DFT results

crystal, method, remark, E_a relative to separately adsorbed reactants [eV]
reaction of Ir(CH2CHCHCH2)* with O* forming Ir* and CH2CHCH(CH2)O* on Ir(100), rev-vdW-DF2, "this method missed its lab check; the saddle is only one stage's, and another may be higher; DFT didn't follow the whole path", 1.75